Simulation summary

At the PBEsol on HSE06 geometries level, a Sn–vacancy defect pair (Sn_{Ga}–V_{Ga}) in GaAs (charge -1, spin 1/2, about C1 symmetry, nucleus: As with 3 Ga at 2.42 to 2.45 Å, 3.65 Å from the atom with the most spin) (remark: probably depends on the cell's size; sensitive to the k-mesh) shows a quadrupole coupling eQVzz/h of ⁷⁵As of -42.0 MHz and a net spin on the atom (in its Voronoi cell) of 0.055 electrons.